First-principles data

crystal & space group & system & method & conductivity effective mass at an electron concentration of 10²⁰ cm⁻³ and 300 K [m₀] & complexity factor N_v*K* at an electron doping level of 10²⁰ cm⁻³ and T = 300 K & (S²σ)_max for electron doping (CRTA, τ = 10 fs, T = 300 K) [μW/(cm K²)] & peak thermoelectric power factor (PF) for electrons along the most favorable axis at 300 K with a constant relaxation time of 10 fs [μW/(cm K²)] & best-to-worst-axis S²σ ratio at 300 K, at the electron concentration that maximises the best-axis S²σ & hole conductivity effective mass m*_c (p = 10²⁰ cm⁻³, T = 300 K) [m₀] \\
\hline
ordered Sn0.5Ge0.5I2 & P21 & temperature: 300, doping: 20 & r2SCAN & 0.34 & 18.0 & 40.1 & 118.5 & 203.3 & 0.45 \\